Simulation summary

crystal, space group, system, theory, remark, surface formation energy [J m⁻²]
CuPd6AuSn4, P-3m1, "(10-10) surface, 7.8 Å film", DFT-HSE06, doubtful: it includes the strain energy of another functional's geometry, 1.13
C1 K2 N2(100) slab, #12, 5.4-Å-thick slab, DFT-PBEsol, -, 0.24
Ni5 Ru4 V4(100) slab, #87, 13.8-Å-thick slab, DFT-PBEsol, -, 3.12
YZn2Ga2, P4/nmm, "(100) surface, 6.1 Å film", DFT-PBEsol, -, 1.30
B2 Ba1 Ir1 Rh1(100) slab, #119, 7.8-Å-thick slab, DFT-PBEsol, -, 1.71
ordered Ta0.5Nb0.5N(11-20) slab, #187, 8.8-Å-thick slab, DFT-r2SCAN, -, 3.32
Sc5SeS5, P-1, "(010) surface, 10.9 Å film", PET-OMat-S (machine-learned potential), -, 1.38
La2In, Pnma, "(001) surface, 14.6 Å film", DFT-HSE06, doubtful: it includes the strain energy of another functional's geometry, 0.94
Cu3 La2 Si1(10-10) slab, #194, 14.3-Å-thick slab, vdW-DF-cx, doubtful: it includes the strain energy of another functional's geometry, 1.45
NbNiAs, Pnma, "(001) surface, 7.2 Å film", BLYP, doubtful: it includes the strain energy of another functional's geometry, 1.06
Ba3 Cl2 Si1(100) slab, #71, 11.7-Å-thick slab, HSEsol, doubtful: it includes the strain energy of another functional's geometry, 0.58
Y2Ag2Sn, P4/mbm, "(100) surface, 15.2 Å film", MS0, doubtful: it includes the strain energy of another functional's geometry, 1.16
MgRuO4, P2/c, "(001) surface, 7.6 Å film", DFT-PBEsol, -, 1.18
Fe4 Mn1(010) slab, #69, 3.9-Å-thick slab, MEAM (force field), -, 2.18
Au2 Mg4 Ni1(10-10) slab, #166, 3.9-Å-thick slab, vdW-DF-cx, doubtful: it includes the strain energy of another functional's geometry, 1.37
Bi1 Pt1 S1(001) slab, #198, 6.3-Å-thick slab, DFT (LDA), doubtful: it includes the strain energy of another functional's geometry, 0.73
Ag1 Au1 Mg2(110) slab, #225, 6.9-Å-thick slab, DFT-PBEsol, -, 0.97
Hg2SeTe, Pmn21, "(010) surface, 9.0 Å film", DFT-PBEsol, -, 0.17
As1 Pd1 Y1(100) slab, #62, 6.9-Å-thick slab, DFT-r2SCAN, -, 1.43
Ga1 Pt5 Zn4(101) slab, #123, 5.6-Å-thick slab, vdW-DF2, doubtful: it includes the strain energy of another functional's geometry, 0.70
Ca6 S5(010) slab, #12, 11.9-Å-thick slab, WC, doubtful: it includes the strain energy of another functional's geometry, 0.94
Fe3 Ir1(100) slab, #59, 8.0-Å-thick slab, DFT-r2SCAN, doubtful, 2.14
Ca1 Ni1 Si2(001) slab, #63, 7.8-Å-thick slab, SevenNet-l3i5 (machine-learned potential), -, 1.04
Au4 Y1(110) slab, #12, 10.6-Å-thick slab, DFT-HSE06, doubtful: it includes the strain energy of another functional's geometry, 1.26